Crystal & Case & Method & Remark & Initial-state O 1s binding-energy shift (relative to its element's mean in the defect-free film) [eV] & Initial-state O 1s binding-energy shift (relative to the same atom without the defect) [eV] \\
\hline
InGaZnO$_{4}$ (amorphous, low density, 4.75 g/cm³) & O atom (bonded to 1 In, 1 Ga and 1 Zn; 2.50 Å from the defect) at an O vacancy (charge 0; the missing O was bonded to 2 In and 1 Ga; nearest metals Ga at 1.9 Å, In at 1.9 Å, In at 2.4 Å, Zn at 3.3 Å and Zn at 3.4 Å) & r2SCAN & not checked against measurements; a learned potential made the glass; the structure isn't a minimum in HSE06; with the core hole its sign may differ & 0.66 & 0.68 \\